r2SCAN predicts that Ga3Rh2Ba in Cmcm has a net magnetization of 0.0 Bohr magnetons per atom.

r2SCAN gives Bi2BaKO6 in I-42m a net magnetization of 0.0 Bohr magnetons per atom.

HSEsol predicts that CuAg2PTe4 in I-4 has a net magnetization of 0.0 Bohr magnetons per atom.

r2SCAN+rVV10 gives Ba2ZnIn3 in Cm a net magnetization of 0.0 Bohr magnetons per atom.

r2SCAN predicts that HgAgSc2 in Fm-3m has a net magnetization of 0.0 Bohr magnetons per atom.

r2SCAN gives Pt5Mg3 in Cmmm a net magnetization of 0.0 Bohr magnetons per atom.

HSE06 predicts that MoY6O12 in R-3 has a net magnetization of 0.0 Bohr magnetons per atom.

r2SCAN gives Pb3Zr5 in P63/mcm a net magnetization of 0.0 Bohr magnetons per atom.

r2SCAN predicts that Al3Cu2Ba in P6/mmm has a net magnetization of 0.0 Bohr magnetons per atom.

r2SCAN+U gives Mn5MgO8 in I-4m2 (remark: the magnetic order is undecided) a net magnetization of 0.4 Bohr magnetons per atom.

r2SCAN+rVV10 gives PbGa2Te4 in Cccm a net magnetization of 0.0 Bohr magnetons per atom.

r2SCAN gives RhScH3 in Pm-3m a net magnetization of 0.0 Bohr magnetons per atom.

r2SCAN gives Ga3AgAs2Se2 in C2 a net magnetization of 0.0 Bohr magnetons per atom.

r2SCAN+rVV10 gives SnZnMgO4 in P4122 a net magnetization of 0.0 Bohr magnetons per atom.

r2SCAN gives Mg2Ag3SbO6 in R-3c a net magnetization of 0.0 Bohr magnetons per atom.

r2SCAN predicts that alpha-quartz-type iron(III) phosphate in P3121 has a net magnetization of 0.0 Bohr magnetons per atom.

r2SCAN+rVV10 predicts that HfSe in P-6m2 has a net magnetization of 0.0 Bohr magnetons per atom.

r2SCAN+rVV10 gives SnCePN in R-3m a net magnetization of 0.0 Bohr magnetons per atom.

r2SCAN+U predicts that Ni2CoP2O8 in P21/c (remark: the magnetic order is undecided) has a net magnetization of 0.2 Bohr magnetons per atom.

r2SCAN predicts that titanium monophosphide (TiP) in P63/mmc has a net magnetization of 0.0 Bohr magnetons per atom.

r2SCAN gives Ga11Y3 in Immm a net magnetization of 0.0 Bohr magnetons per atom.

r2SCAN+rVV10 gives Sc2N in Fd-3m a net magnetization of 0.0 Bohr magnetons per atom.

r2SCAN predicts that C11b Ni2Ta has a net magnetization of 0.0 Bohr magnetons per atom.

r2SCAN+rVV10 predicts that LuAl3C3 in Pbca has a net magnetization of 0.0 Bohr magnetons per atom.

r2SCAN predicts that AlZnAsS in Pmn21 has a net magnetization of 0.0 Bohr magnetons per atom.

r2SCAN gives Cu2SiTe3 in Cc a net magnetization of 0.0 Bohr magnetons per atom.

r2SCAN+U predicts that LiVSi2O6 in C2/c has a net magnetization of 0.0 Bohr magnetons per atom.

r2SCAN gives monoclinic Al2Nd4O9 (remark: 4f moments left out) a net magnetization of 0.0 Bohr magnetons per atom.

r2SCAN+rVV10 predicts that Ti4CN in P21/c has a net magnetization of 0.0 Bohr magnetons per atom.

r2SCAN+rVV10 predicts that In5Tl3Se8 in P422 has a net magnetization of 0.0 Bohr magnetons per atom.

HSE06 predicts that Al2CaSb2O7 in R32 has a net magnetization of 0.0 Bohr magnetons per atom.

r2SCAN predicts that AlFe3Hf2 in R-3m has a net magnetization of 0.7 Bohr magnetons per atom.